Simulation summary

LMBJ gives SnSiO4 (I-4) (at 10 GPa) a calculated band gap of 4.95 eV. AM05 predicts that W₂RuNi (Pmm2, #25) (-1% [001] uniaxial strain) (remark: doubtful: the average over energy may be far from the value at the Fermi level itself, and can even change the other way) has a near-Fermi-level density of states (DOS, window half-width ≈ 0.2 eV) of 0.875 states/eV per atom. DFT-PBEsol gives BaCuZnIn (R3m, #160) a formation energy per atom of -0.18 eV/atom. r2SCAN+D3(BJ)-ATM gives Ba₂ScNaO₄ (P4/mmm, #123) an orientationally averaged effective hole mass (harmonic average) of 0.910 mₑ.